{"compound": "Ge–Ge bond cleavage in the SiGe cluster model Ge(SiH₃)₂(OH)-GeH₃ by HF₂⁻ in aqueous solution", "system": "extra explicit H2O: 3, etchant: 1 mol/L, pathway: direct, no adduct", "method": "r2SCAN-D4/SMD//B3LYP-D4", "remark": "this method missed its lab check; the change with temperature is unreliable; ωB97M-V's barriers for Ge and SiGe are far above those from measured etch rates", "decadic logarithm of the Eyring–Polanyi rate per bond in s⁻¹ at 80 °C with etchant at 1 mol dm⁻³": -6.7}
{"compound": "dimerized Ge(100)-(2×1) with one terminal Ge-I bond per dimer atom", "system": "etch step F2(g) → F (on a further I) + F (on a further I), with none of the surface's bonds parted, and I-I formed (the first reaction of F2 near the Ge-Ge dimer bond of (*Ge)2(*GeI)GeI), 1.28 nm² surface cell", "method": "rev-vdW-DF2//r2SCAN+rVV10", "remark": "not checked against measurements", "energy change on forming the product from the separated reactants [eV]": -2.21}
{"compound": "GaP", "space_group": "F4̄3m", "system": "Mg substituting for Ga at the Ga-core Lomer edge dislocation, Burgers vector 1/2⟨110⟩, line along ⟨110⟩, glide plane (001), core structure: 5/7 ring, one defect per 15.4 Å of line", "method": "r2SCAN", "remark": "the crystal between the cell's cores is strongly sheared", "nearest-neighbour distance of Mg in the bulk, charge state -1 [angstrom]": 2.46, "Löwdin charge of Mg in the bulk, charge state -1 [e]": 1.44}
{"compound": "zinc-blende ZnS", "space_group": "F4̄3m", "system": "Au interstitial, chemical potentials referenced to the elemental phases", "method": "r2SCAN with HSE06 band edges", "remark": "a lower state may be missing; not checked against measurements", "midgap formation energy [eV]": 2.61, "favored charge state for the Fermi level at the gap center [e]": 1}
{"compound": "hydroxylated monoclinic HfO2(-111), with 2.3 terminal OH and 2.3 bridging OH per nm²", "system": "band of the scissor of CH2 bonded to C and Ga (2 modes per cell) at the reacting site after the step O-H* + GaEt3 → O-GaEt2* + C2H6, 1.3 nm² cell", "method": "PBEsol", "remark": "not checked against measurements; the product may have lower forms; rough, from few k-points", "infrared band strength per cell, summed over the two in-plane axes [km/mol]": 1.0}
{"compound": "Zn₂SiO₄ glass", "system": "reaction Zn-O + H2 → Zn-H + H-O of one molecule with one Zn-O bond, at a representative 2.07 Å Zn–O bond, with the attacked Zn coordinated by 5 O, and the leaving O by 1 Si and 3 Zn at 96°, 117° and 121° to that bond", "method": "r2SCAN on r2SCAN+rVV10 geometries", "remark": "not checked against measurements; a learned potential made the glass; the search is unsure in glasses with a metal", "energy of the molecular precursor state relative to the gas-phase molecule plus the empty glass [eV]": 0.91}
{"compound": "Ag at the Σ3 (112)[1-10] symmetric tilt grain boundary in fcc Ir", "system": "one solute atom per 0.72 nm²", "method": "PBEsol", "remark": "the same calculation in r2SCAN missed its lab check", "ΔE_seg for the most stable segregation site, bulk Ir substitutional reference (negative = attractive) [eV]": -0.44}
{"compound": "pristine (101̄0) face of AlN", "system": "ordered monolayer of the carboxylic acid C12H24O2 (R-COOH → RCOO* + H*, R = undecyl, H* on a surface anion), Γ = 4.32 molecules nm⁻², 2/cell", "method": "BEEF-vdW on rev-vdW-DF2 geometries", "remark": "not checked against measurements", "ΔE_rxn per molecule (vs uncoated surface + gas, negative if favourable) [eV]": -4.60}
{"compound": "amorphous gallium-zinc oxide (1:1 Ga:Zn)", "system": "Ga atom (neighbours O at 1.83, 1.86, 1.86 and 1.87 Å; nearest metal Ga at 2.91 Å; 2.4 Å from the defect) at interstitial H (charge +1; as a hydroxyl; nearest metals Ga at 2.4 Å, Zn at 2.4 Å, Ga at 2.7 Å, Ga at 2.7 Å and Zn at 2.9 Å)", "method": "LAK on r2SCAN geometries", "remark": "such values missed their lab check; a learned potential made the glass; includes a lasting rearrangement of the glass", "⁷¹Ga quadrupolar coupling constant C_Q [MHz]": -15.1, "asymmetry parameter η of the electric field gradient tensor": 0.82}
{"compound": "amorphous indium-zinc oxide (2:1 In:Zn)", "system": "In atom (bonded to 6 O; 3.40 Å from the defect) at interstitial H (charge -1; as H on metal; nearest metals In at 1.8 Å, In at 1.9 Å, In at 3.0 Å, In at 3.4 Å and Zn at 3.7 Å)", "method": "HSE06 on r2SCAN geometries", "remark": "such values missed their lab check, which had only other elements; a learned potential made the glass; usually not the lowest form at this charge; includes a lasting rearrangement of the glass", "¹¹⁵In nuclear quadrupole coupling constant (C_Q) [MHz]": -180}
{"compound": "clean rutile GeO₂(110) slab", "system": "ordered monolayer of the amine C12H27N (R-NH2 → RNH2*, R = dodecyl)", "method": "r2SCAN+rVV10 on rev-vdW-DF2 geometries", "remark": "this kind of calculation missed its lab check; sensitive to the slab's thickness; at one density or more, not every molecule is bonded to the surface", "energetically most favorable coverage on a per-molecule basis (out of 2.8, 3.74 and 4.2) [molecules/nm²]": 2.80}
{"compound": "hydroxylated α-Al₂O₃(0001) (15.3 bridging OH/nm²)", "system": "band of the Mo-Cl stretch of Cl bonded to Mo (3 modes per cell) at the reacting site after the step O-H* + MoCl5 → O-MoCl4* + HCl, cell area 1.4 nm²", "method": "r2SCAN+rVV10", "remark": "such values missed their lab check in r2SCAN+rVV10; the product may have lower forms; less sure, as it couples to atoms that were held", "lower end of the band's harmonic frequency range [cm⁻¹]": 348, "ω_harm (highest mode of the band) [cm⁻¹]": 384}
{"compound": "the reaction CH3CH2I* → C2H5* + I* on Ru(0001) precovered with 2.9 tmm per nm²", "system": "1.02 nm² cell, tmm: trimethylenemethane", "method": "rev-vdW-DF2", "C-I bond length in the transition state (breaking bond) [angstrom]": 2.74, "magnitude of the imaginary frequency at the transition state in the rigid-slab approximation [cm⁻¹]": 223, "Bader charge on the adsorbate in the transition state (net) [e]": -0.15, "ZPE difference between transition state and initial state [eV]": -0.07}
{"compound": "CoSi₂(111) (bare, Si-Co-Si termination)", "system": "Mo atom (in Cl2MoO; bonded to O and 2 Cl, and to 3 Si and 2 Co of the surface) of reacted MoOCl4 (split into Cl2MoO (on Co and Si), Cl (on Si) and Cl (on Co and Si)), at a coverage of 0.91/nm²", "method": "r2SCAN+rVV10", "remark": "other products may be lower", "interatomic distance between bonded Mo and O atoms [angstrom]": 1.99, "smallest bonded Mo–Cl distance [angstrom]": 2.29, "maximum bond distance r_max(Mo–Cl) [angstrom]": 2.76, "shortest adsorbate–surface Mo–Si distance [angstrom]": 2.49, "longest Mo–Si bond length to the surface [angstrom]": 2.56, "shortest adsorbate–surface Mo–Co distance [angstrom]": 2.59}
{"compound": "H2 adsorbed on Rh(211) precovered with 2.2 (MeCp) per nm²", "system": "1.78 nm² cell", "method": "RPBE//rev-vdW-DF2", "remark": "the same calculation in rev-vdW-DF2 missed its lab check on clean surfaces; an adsorbed state may be short-lived; it may split as it lands", "adsorbate binding energy (negative = attractive) [eV]": -0.11}
{"compound": "gas-phase dissociative electron attachment e⁻ + Pt(OH)(acac) → Pt(acac)⁻ + OH", "system": "acac: acetylacetonato", "method": "PBE0-D3(BJ)//ωB97X-D3(BJ)", "remark": "not checked against measurements", "0 K thermochemical limit for the reaction [eV]": 2.43}